Simulation summary

| Formula | Symmetry | Case | Theory | Result |
|---|---|---|---|---|
| orthorhombic titanium tantalum germanide TiTa2Ge6(001) surface | C222 | 6.7 Å film | DFT (PBEsol) | work function Φ 4.37 eV |
| HfZrTaS6 | P312 | neutral Ta interstitial, 27-atom cell | r2SCAN+D3(BJ) | maximum host-atom displacement 2.917 Å |
| orthorhombic intermetallic MoCu4Ni3 | Pmm2 | - | PET-OMat-S (machine-learned potential) | formation energy 0.12 eV/atom |
| tetragonal ordered AlP0.4Sb0.6(100) surface | I-4m2 | 8.3 Å film | hybrid DFT (HSE06) | ionization energy 5.25 eV |